Simulation summary

r²SCAN run on InGaZnO4 with an amorphous structure, O atom (bonded to 2 In and 2 Zn; 2.97 Å from the defect) at an O vacancy holding two H (charge 0; as two H on metals; the missing O was bonded to 1 In, 1 Ga and 1 Zn; nearest metals Ga at 1.8 Å, Zn at 2.2 Å, In at 2.3 Å, Zn at 2.8 Å and Ga at 3.6 Å) (remark: such values missed their lab check; a learned potential made the glass; includes a lasting rearrangement of the glass) finished: ¹⁷O C_Q = -1.61 MHz, asymmetry parameter η of the electric field gradient tensor = 0.84